Simulation summary

gas-phase dissociative ionization e⁻ + TeH(NHMe) → TeH⁺ + NHMe + 2 e⁻ by ωB97M-V//ωB97X-D3(BJ) (remark: not checked against measurements) → thermochemical threshold energy at 0 K 10.91 eV